## CH₃CH₂I(ads) on F-precovered Ir(111) with an F areal density of 11.6 × 10^14 cm⁻², periodic surface cell of 1.03 square nanometres
RPBE//rev-vdW-DF2 results
remark: the same calculation in rev-vdW-DF2 missed its lab check on clean surfaces
Ead (negative = bound): -1.13 eV
change in E_ads with respect to the pristine surface (positive = less strongly bound): -0.98 eV

## CH3CH2OH adsorbed on Ru(0001) precovered with 5.9 CH3 per nm², 1.02 nm² cell
r²SCAN+rVV10//rev-vdW-DF2 results
remark: the same calculation in rev-vdW-DF2 missed its lab check on clean surfaces
Ead (negative = bound): -0.56 eV